Task: estimate the finite-field PBEsol result for those unreacted O-H bonds that were held in place (5 per cell) around the step O-H* + Hf(MeCp)2Me(OMe) → O-Hf(MeCp)2Me* + MeOH on OH-terminated α-cristobalite SiO2(101) with 4.9 single Si-OH groups per nm² (A_cell = 1.6 nm²) (remark: not checked against measurements; the product may have lower forms; each bond is taken as a local mode).
Answer: total integrated IR intensity of their stretching bands after the step (out-of-plane polarization) 62 km/mol

Task: estimate the finite-field PBEsol result for those unreacted O-H bonds that were held in place (3 per cell) around the step O-H* + O-WF5* → (O)2WF4* + HF (earlier: WF6 binds at O-H and loses F as HF) on a-InGaZnO4 terminated by OH at an areal density of 6.9 nm⁻² (A_cell = 1.2 nm²) (remark: not checked against measurements; one small patch, and a learned potential made the glass; each bond is taken as a local mode).
Answer: ΣI_IR of their stretches (before the step, E ∥ surface normal) 57 km/mol

Task: estimate the finite-field PBEsol result for those unreacted O-H bonds that were held in place (17 per cell) around the step O-H* + O-SiMe2(NMe2)* → (O)2SiMe2* + HNMe2 (earlier: SiMe2(NMe2)2 binds at O-H and loses NMe2 as HNMe2) on hydroxylated (0001) surface of α-Al2O3 at a bridging OH coverage of 15.3 nm⁻² (A_cell = 1.4 nm²) (remark: not checked against measurements; the product may have lower forms; each bond is taken as a local mode).
Answer: total integrated IR intensity of their stretching bands after the step (out-of-plane polarization) 79 km/mol

Task: estimate the finite-field PBEsol result for those unreacted O-H bonds that were held in place (9 per cell) around the step O-H* + SiMe3(NMe2) → O-SiMe3* + HNMe2 on 4H-SiC(0001), with one OH on each top Si atom (1.0 nm² cell) (remark: not checked against measurements; an idealized termination; the product may have lower forms; each bond is taken as a local mode).
Answer: total integrated IR intensity of their stretching bands after the step (out-of-plane polarization) 39 km/mol